At the r2SCAN-D4//ωB97X-D3(BJ) level, the polar dissociation of an isolated HfHCl$_{3}$ molecule to HfCl$_{3}$⁺ and H⁻ by electron impact (remark: not checked against measurements) shows a thermochemical threshold at 0 K of 10.26 eV.
According to r2SCAN, Mo self-diffusion along the coincidence interface of Mo(110) with TiN(001) (matched at 12:10 surface cells, rotated by 26.2°, TiN strained by -1.9% and -4.1%) (remark: this method missed its lab check; an idealized interface) has an energy required to form a Mo vacancy of 1.63 eV and a molybdenum self-interstitial formation energy of 1.37 eV.
At the r2SCAN+rVV10 level, zinc blende GaN with Mg on 25% of the cation sites and Ti on 25% of the cation sites (stress-free, one quasi-random Ga24Mg12Ti12N48 cell) shows an effective coordination number of nitrogen of 3.8 and a mean bond distance of N to its bonded neighbours of 1.964 Å.
At the rev-vdW-DF2 level, Si-terminated Mo$_{3}$Si(110) with an adlayer of SiH$_{3}$ (slab cell with a surface area of 1.35 nm²) (remark: lies above a mixture of thinner and denser layers in rev-vdW-DF2) shows a work function at an adsorbate density of 7.4 nm⁻² of 4.59 eV and a mean Bader charge per adsorbate at 7.4 per nm² of -0.14 e.
At the r2SCAN+rVV10 level, Sc-doped antipolar orthorhombic Pbca Hf$_{0.5}$Zr$_{0.5}$O$_{2}$ with 6.25% Sc on the cation sites and 1.56% charge-compensating O vacancies on the O sites (on a (111) polar-phase template at -3% epitaxial strain, in its own energetically favored orientation, one Hf$_{15}$Zr$_{15}$Sc$_{2}$O$_{63}$ quasirandom configuration) (remark: not checked against measurements) shows a relative energy with respect to the ferroelectric Pca2_1 film of -19.9 meV per formula unit.
According to r2SCAN + Landauer transport, the Σ59 (553)[1-10] symmetric tilt grain boundary in bcc W (remark: this method missed its lab check; may not be converged) has a RA product of 1.65 fΩ m², a mean electron reflectivity of 58.0 % and a Landauer conductance per unit area of 0.3518 ×10¹⁵ S/m².
At the RPBE//rev-vdW-DF2 level, the reaction Mo(cyclo[CCHCHCHCH])(Cp)* → Mo(Cp)* + cyclo[CCHCHCHCH]* on Si-terminated tetragonal MoSi2(112) (remark: this method puts whole depositions too far uphill) shows a reaction energy relative to isolated adsorbed species, without coadsorbate interactions of -1.11 eV.
At the HSE06 at r2SCAN's lattice level, the fluorine–boron complex (F$_{i}$–B$_{Si}$) in 4H-SiC (P6$_{3}$mc) (4H structure, net charge 0, Cs-symmetric geometry) (remark: the structure may be metastable in r2SCAN) shows a length of the defect's F-C bond of 1.461 Å and a length of the defect's B-F bond of 1.515 Å.